LAK ΔSCF on r2SCAN geometries run on amorphous In-Ga-Zn oxide (In:Ga:Zn = 4:1:1), In atom (with a share of the trapped electrons; neighbours O at 2.14, 2.26, 2.31 and 2.35 Å; nearest metal In at 3.37 Å; 4.13 Å from the defect) at interstitial H (charge -1; as a hydroxyl; nearest metals Zn at 2.3 Å, In at 2.6 Å, In at 2.6 Å, Zn at 2.9 Å and In at 3.0 Å) (remark: not checked against measurements; a learned potential made the glass; it may ionize in a larger cell; metals trap two of the electrons, and in HSE06 such forms are almost never as stable as charge +1; without the cell's charged background, about 0.2 eV higher per unit of positive charge) finished: core-level In 3d binding-energy shift (relative to its element's mean in the defect-free film) = -0.92 eV